Computed values

## amorphous SiO2 with 4.1×10¹⁴ OH/cm², reaction O-H* + Hf(OiPr)4 → O-Hf(OiPr)3* + iPrOH (Hf(OiPr)4 = tetraisopropoxohafnium), 1.45 nm² surface unit cell, gas-phase pressure of 10 Pa
transition-state theory on optB88-vdW//r²SCAN+rVV10 results
remark: r2SCAN+rVV10 missed its lab check on sticking probabilities; a lower path may exist; one patch of a glass that a learned potential made; the slab has a lower form
Arrhenius E_a of the reaction from the adsorbed state at 250 °C: 0.28 eV
log10 of the forward rate constant from the adsorbed state (s⁻¹) at 250 °C: 9.5
log10(k_rev/s⁻¹) at 250 °C: 5.4
log10 of the reaction probability at 250 °C: 0.0

## breakdown of Mo(CH2CHCH2)3 already adsorbed on molybdenum (110) into Mo(CH2CHCH2)2* and CH2CHCH2*
harmonic transition-state theory on rev-vdW-DF2 results
remark: this method missed its lab check on barriers
base-10 logarithm of the forward reaction rate constant in s⁻¹ at 200 °C: 12.2
base-10 logarithm of the forward reaction rate constant in s⁻¹ at 300 °C: 12.3
base-10 logarithm of the forward reaction rate constant in s⁻¹ at 400 °C: 12.4
log10 k_b (s⁻¹ per site, unit coverages) at 300 °C: 1.6

## C (Fd-3m), interstitial F, charge +1, no free-carrier scattering
r²SCAN + T-matrix and Boltzmann transport results
remark: this method missed its lab check on dopants that give free carriers; rough, as an atom is too loosely held to be harmonic
defect concentration n_d that lowers κ_L by 10% at 300 K: 3.5e+18 cm⁻³
defect concentration n_d that lowers κ_L by 50% at 300 K: 4.9e+19 cm⁻³

## TiSi (Pnma)
DFT (r2SCAN) results
bulk DOS at the Fermi level: 0.239 states/(eV atom)

## non-crystalline In–Ga–Zn oxide with [In]:[Ga]:[Zn] = 2:1:2, O atom (bonded to 2 In, 1 Ga and 1 Zn at 1.91 to 2.25 Å), non-defective cell, melt-quench realization 3
DFT (r2SCAN) results
remark: such values missed their lab check; a learned potential made the glass
¹⁷O QCC (C_Q): 1.92 MHz
EFG tensor asymmetry: 0.57

## the reaction AlClI* → AlCl* + I* on Al-terminated Al3Ti(110)
RPBE//rev-vdW-DF2 results
E_TS − E_IS, with the adsorbed reactant as initial state: 0.18 eV

## AlN (wurtzite), Ca content 16.7% and Si content 16.7% of cation sites, film orientation (0001), +1% biaxial strain, Al32Ca8Si8N48 simulation cell, one quasi-random structure
r²SCAN+rVV10 results
remark: this method missed its lab check
electronic dielectric constant in the basal plane: 4.52
electronic dielectric constant along [0001]: 4.60

## clean NiSi(010) (Pnma setting, b the shortest axis), Cl atom (in ClH2Si; bonded to Si, and to Ni of the surface) of reacted SiH2Cl2 (split into ClH2Si (on Ni and Si) and Cl (on Si)), adsorbed at a surface density of 0.89 × 10¹⁴ per cm²
PBEsol ΔSCF on r²SCAN+rVV10 geometries results
remark: not checked against measurements; the thin slab distorts; the surface is metastable, as it has a lower form; other products may be lower
chemical shift of the chlorine 2p3/2 binding energy relative to chlorine bonded to silicon in SiH2Cl2 vapour, corrected by adding the work function of the adsorbate-free surface: -2.28 eV